When Bi1 Ga1 In6 in P4/mmm is calculated with vdW-DF3-opt1, the density of electronic states g(E) within roughly 0.4 eV on either side of the Fermi level is 0.453 states/eV per atom.
When the neutral zinc self-interstitial (Zn_i) in As3 Hf1 La1 Zn1 in P21/m (supercell of 24 atoms) is calculated with HSE12s, the density of electronic states g(E) within roughly 0.4 eV on either side of the Fermi level is 0.187 states/eV per atom.
When Bi1 Cu3 O4 in Pm-3n is calculated with HSE, the density of electronic states g(E) within roughly 0.4 eV on either side of the Fermi level is 0.308 states/eV per atom.
We ran TM on Au4 Mg2 Pd1 Zn1 in P4/mmm and found that its density of electronic states g(E) within roughly 0.4 eV on either side of the Fermi level is 0.310 states/eV per atom.